Calculated properties

At the LAK on r2SCAN geometries level, an In atom (bonded to 6 O; 3.86 Å from the defect) at interstitial H (charge -1; as H on metal; nearest metals In at 1.7 Å, In at 3.1 Å, In at 3.1 Å, In at 3.2 Å and In at 3.5 Å) in a-In2O3 (remark: such values missed their lab check, which had only other elements; a learned potential made the glass; usually not the lowest form at this charge; includes a lasting rearrangement of the glass) shows a QCC C_Q for In-115 of -146 MHz.

At the LAK on r2SCAN geometries level, an In atom (bonded to 6 O; 3.29 Å from the defect) at an O vacancy with one H 3.5 Å away (charge -1; as H on metal; the missing O was bonded to 1 Ga and 3 Zn; the metals nearest to the vacant site are Zn at 1.5 Å, Ga at 1.7 Å, Zn at 2.0 Å, In at 3.3 Å and Ga at 3.5 Å) in amorphous multicomponent oxide with In, Ga and Zn cations in a mole ratio of 3:2:1 (remark: such values missed their lab check, which had only other elements; a learned potential made the glass; metals trap two of the electrons, and in HSE06 such forms are almost never as stable as charge +1) shows a QCC C_Q for In-115 of 185 MHz.

At the LAK on r2SCAN geometries level, an In atom (bonded to 6 O; 3.74 Å from the defect) at interstitial H (charge +1; as a hydroxyl; nearest metals Ga at 2.2 Å, In at 2.6 Å, In at 3.0 Å, Ga at 3.1 Å and In at 3.2 Å) in amorphous indium gallium oxide with an atomic In:Ga ratio of 3:1 (remark: such values missed their lab check, which had only other elements; a learned potential made the glass) shows a QCC C_Q for In-115 of 208 MHz.

At the LAK on r2SCAN geometries level, an In atom (bonded to 5 O at 2.03 to 2.39 Å) in amorphous In-Zn oxide (In:Zn = 5:1) (defect-free, quenched sample 5) (remark: such values missed their lab check, which had only other elements; a learned potential made the glass; the sign means little, as η is near 1) shows a QCC C_Q for In-115 of -314 MHz.